Calculated properties

Ti2BN (Cmcm) | DFT-HSE06 | volume 9.9 Å^3/atom
Tl2MgF4 (I4/mmm) | AFQMC | E_coh 4.066 eV atom⁻¹